Calculated properties

| compound | system | method | remark | result |
|---|---|---|---|---|
| (CH<sub>3</sub>)<sub>3</sub>CNH adsorbate on the aluminum-terminated (110) face of Al<sub>3</sub>Ta already covered by 17.2 additional aluminum atoms per square nanometer | 1.4 nm² of surface per periodic cell | rev-vdW-DF2 | - | shortest interfacial N–Al bond, adsorbate N to surface Al 1.99 Å; internal C-C bond length of the adsorbate 1.53 Å; d(C–N) in the adsorbate 1.52 Å |
| (100) LiF | ligand transfer F* + GaCl3 → Cl* + GaFCl2, which hands Cl to a top Li atom (originally bonded to 5 F), simulation cell with a 1.18 nm² cross-section parallel to the surface | RPBE//r²SCAN+rVV10 | not checked against measurements; the product has a lower form | ΔE (separated reactants → separated products) 1.86 eV |